{"formula": "diamond cubic elemental silicon", "case": "complex formed by a substitutional indium atom and iron in an interstitial position, charge +1, spin 2, about Cs symmetry, nucleus: Si with 4 Si at 2.35 to 2.40 Å and 1 Fe at 2.74 Å, 2.74 Å from the atom with the most spin, mean of 2 alike", "xc": "HSE06", "net spin on the atom (in its Voronoi cell) [electrons]": 0.024, "net s spin on the atom (in its PAW sphere) [electrons]": 0.002, "net p spin on the atom (in its PAW sphere) [electrons]": 0.009, "net d spin on the atom (in its PAW sphere) [electrons]": 0.002}